First-principles data

largely disordered LuTi on amorphous Al2O3 with 4.5 O/nm² between them was studied in r2SCAN meta-GGA (remark: a learned potential made the glass; this method failed its lab check), where its WF_eff equals 3.212 eV.
Within r2SCAN+rVV10, InGaP2(112) (P-4m2) [zincblende (110)]/InGaAs2(112) (P-4m2) [zincblende (110)], lattice match 2 (remark: not checked against measurements) is found to have an E_v(InGaP2) - E_v(InGaAs2) of -0.44 eV and an E_c(InGaP2) - E_c(InGaAs2) of 0.71 eV.
Sc2O2S(0001) (P6_3/mmc)/PbS(100) (Fm-3m) was studied in r2SCAN+rVV10 with HSE06 band edges, where its E_v(Sc2O2S) - E_v(PbS) equals -1.34 eV.
Within r2SCAN+rVV10 with HSE06 band edges, a bilayer with MoSSe on top of WSSe (remark: this method failed a lab check: barrier for holes) is found to have an E_v(WSSe) - E_v(MoSSe) of 0.353 eV.
Within r2SCAN with HSE06 band edges, ErS on SiGe(001) (remark: this method failed its lab check; 4f levels left out) is found to have a Schottky barrier height for electrons of 0.90 eV and a Schottky barrier height for holes of 0.13 eV.
Within r2SCAN meta-GGA, (110)-oriented MoSi2 contact on (001)-oriented silicon, with nitrogen substituted for silicon at the interface (1.12×10¹⁴ per cm²) (remark: another sort of site lies lower; an idealized interface; this method failed its lab check) is found to have an energy on the substitutional site in the first atomic layer of Si relative to the main interface site of 0.25 eV, a site energy w.r.t. the main interface site (substituting for Si, 1st MoSi2 atomic layer) of 0.00 eV, a ΔE (substituting for Si in bulk MoSi2, relative to the main interface site) of 3.54 eV, a ΔE (substituting for Mo in bulk MoSi2, relative to the main interface site) of 3.37 eV and an energy of an interstitial in bulk MoSi2 relative to the main interface site of 3.33 eV.
Within r2SCAN+rVV10 with HSE06 band edges, Lu2O3(100) (Ia-3)/GeAsSe(001) (Pnna) is found to have an E_v(Lu2O3) - E_v(GeAsSe) of -2.66 eV and an E_c(Lu2O3) - E_c(GeAsSe) of 0.78 eV.
WO3(001) (P4/nmm)/CdP2(100) (Pna2_1) was studied in r2SCAN+rVV10 with HSE06 band edges, where its E_v(WO3) - E_v(CdP2) equals -2.01 eV and its E_c(WO3) - E_c(CdP2) equals -2.46 eV.
PbSe(100) (Fm-3m)/Sc2O2S(0001) (P6_3/mmc) was studied in r2SCAN+rVV10 with HSE06 band edges, where its E_v(PbSe) - E_v(Sc2O2S) equals 1.44 eV.
Co(0001) in contact with SnO2(110) was studied in r2SCAN+rVV10 with HSE06 band edges, where its Schottky barrier height for electrons equals -0.21 eV.
Within r2SCAN+rVV10, P63/mmc WB2(0001) on Fd-3m C(100) (remark: this method failed a lab check: work of separation) is found to have a W_sep of 5.11 J m-2.
Within r2SCAN+rVV10 with HSE06 band edges, Pnma Ni2Si(001) on P42/mnm FeGa3(101) (remark: this method failed a lab check: a barrier's change between two metals on one substrate) is found to have a Schottky barrier height for electrons of 0.52 eV and a Schottky barrier height for holes of 0.41 eV.
a bilayer with SnSe2 on top of ZrNI was studied in r2SCAN+rVV10 with HSE06 band edges, where its E_c(SnSe2) - E_c(ZrNI) equals -0.840 eV.
Al3Sc(111) in contact with Pt2Si(100) was studied in r2SCAN+rVV10, where its interface distance d_int equals 2.12 angstrom.
Within r2SCAN meta-GGA, an ErGa2 contact on Ge(100) is found to have an interfacial energy of 0.32 J m-2.
Within r2SCAN+rVV10 with HSE06 band edges, SiO2(100) (P4_12_12)/SrIn2O4(001) (Pnma) is found to have an E_v(SiO2) - E_v(SrIn2O4) of -0.80 eV and an E_c(SiO2) - E_c(SrIn2O4) of 3.27 eV.
Within r2SCAN+rVV10, Pt(001) in contact with NaTaO3(120) (remark: this method failed a lab check: a work of adhesion's change between two substrates) is found to have a W_sep of 1.06 J m-2, a work of adhesion (capped at twice the metal surface energy) of 1.06 J m-2 and a Young contact angle θ_Y of 125 degrees.
Within r2SCAN+rVV10, a film of CdSe(100) (F-43m) on HfS2(0001) (P-3m1) is found to have a W_sep of 0.27 J m-2, a shortest interatomic distance across the interface of 2.94 angstrom and a dipole-induced potential shift at the interface of 0.30 eV.
CdCN2(01-12) (R-3m)/Ca4As2O(001) (I4/mmm) was studied in r2SCAN+rVV10 with HSE06 band edges, where its E_v(CdCN2) - E_v(Ca4As2O) equals -1.66 eV and its E_c(CdCN2) - E_c(Ca4As2O) equals 0.08 eV.
PtSi(110) contact on Si0.5Ge0.5(111) with Ga at the Ge or Si site of the interface (1.25×10¹⁴ per cm²) was studied in r2SCAN meta-GGA (remark: the Fermi level reaches a band edge; an idealized interface; this method failed its lab check), where its electron Schottky barrier height shift, doped minus undoped equals -0.01 eV.
Y2SiO5(11-1) (C2/c)/TeO2(100) (P4_12_12) was studied in r2SCAN+rVV10 with HSE06 band edges, where its E_v(Y2SiO5) - E_v(TeO2) equals -0.24 eV and its E_c(Y2SiO5) - E_c(TeO2) equals 2.20 eV.
Au(111) on LiF(001) (rock salt structure) was studied in r2SCAN+rVV10 with HSE06 band edges, where its Schottky barrier height for electrons equals 7.14 eV.
Pd2Si(11-21) (P-62m) on top of CuGaTe2(110) (I-42d) was studied in r2SCAN+rVV10 with HSE06 band edges (remark: this method failed a lab check: a barrier's change between two metals on one substrate), where its Schottky barrier height for electrons equals 0.79 eV and its Schottky barrier height for holes equals 0.41 eV.
Within r2SCAN meta-GGA, a RuGa contact on Ge(110) is found to have an interfacial energy of 0.66 J m-2.